Calculated properties

| Crystal | Space group | System | Method | Remark | ⁴⁷Ti isotropic hyperfine coupling constant [MHz] | ⁴⁷Ti anisotropic hyperfine coupling b (A∥ = a + 2b) [MHz] |
|---|---|---|---|---|---|---|
| rutile TiO₂ | P4₂/mnm, no. 136 | point defect Pd_Ti, charge -1, spin 1/2, about D2h symmetry, nucleus: Ti with 6 O at 1.88 to 2.01 Å, 2.91 Å from the atom with the most spin, mean of 2 alike | PBEsol on HSE06 geometries | hardly checked against measurements for such a metal | 1.29 | 0.42 |